DD-RSH-CAM predicts that a nickel-on-tin substitution in Tb₃CuSnS₇ (#173) (remark: 4f levels left out) has a transition level above valence band (-2/-4) of 2.71 eV and a transition level below conduction band (-2/-4) of 0.25 eV.

r²SCAN predicts that the nitrogen–magnesium complex (N_O–Mg_Ti) in anatase (TiO₂) has a transition level above valence band (+2/0) of 1.56 eV and a transition level above valence band (0/-3) of 1.62 eV.

HSE gives a cobalt-on-zinc substitution in Ag₂ZnSiTe₄ (#82) a transition level above valence band (0/-1) of 1.20 eV and a transition level below conduction band (0/-1) of 0.36 eV.

r2SCAN with HSE06 band edges predicts that a selenium self-interstitial in Al₂Se₃ (#9) (remark: further charges may be stable) has a transition level above valence band (0/-2) of 1.74 eV and a transition level below conduction band (0/-2) of 1.15 eV.

HSE gives a chlorine-on-oxygen substitution in In₂TiO₅ (#62) (Wyckoff site 4c, atomic coordinates 0.37, 0.25, 0.15) a transition level above valence band (+1/0) of 3.69 eV and a transition level below conduction band (+1/0) of 0.00 eV.

HSE gives calcium on the thulium site in LiCaTmF₆ (#102) (remark: further charges may be stable; 4f levels left out) a transition level above valence band (0/-1) of 1.01 eV and a transition level below conduction band (0/-1) of 8.25 eV.

r2SCAN with HSE06 band edges gives nitrogen on the gallium site in β-GaN a transition level above valence band (+1/0) of 1.49 eV, a transition level below conduction band (+1/0) of 1.51 eV, a transition level above valence band (0/-1) of 2.43 eV and a transition level below conduction band (0/-1) of 0.57 eV.

r2SCAN with HSE06 band edges predicts that an indium-on-carbon substitution in 4H-SiC (#186) (2b site (1/3, 2/3, 0.44)) (remark: further charges may be stable) has a transition level above valence band (+3/+2) of 0.57 eV, a transition level below conduction band (+3/+2) of 2.57 eV, a transition level above valence band (+2/+1) of 1.16 eV, a transition level below conduction band (+2/+1) of 1.98 eV, a transition level above valence band (+1/0) of 1.79 eV and a transition level below conduction band (+1/0) of 1.35 eV.

DD-RSH-CAM gives a lithium-on-tin substitution in alpha-SnSe a transition level above valence band (0/-1) of 0.00 eV and a transition level below conduction band (0/-1) of 0.97 eV.

r2SCAN+rVV10 with HSE06 band edges gives an aluminum-on-zinc substitution in ordered Mg₀.₅Zn₀.₅Se (#26) a transition level above valence band (+1/0) of 2.96 eV and a transition level below conduction band (+1/0) of 0.04 eV.

HSE predicts that an oxygen self-interstitial in BiVO₄ (#60) has a transition level above valence band (+2/+1) of 1.20 eV, a transition level below conduction band (+2/+1) of 2.53 eV, a transition level above valence band (+1/0) of 1.42 eV, a transition level below conduction band (+1/0) of 2.31 eV, a transition level above valence band (0/-2) of 1.93 eV and a transition level below conduction band (0/-2) of 1.80 eV.

HSE predicts that In on Mo's site in In6MoO12 (R-3) has a transition level above valence band (+1/0) of 0.12 eV, a transition level below conduction band (+1/0) of 3.55 eV, a transition level above valence band (0/-3) of 1.03 eV and a transition level below conduction band (0/-3) of 2.64 eV.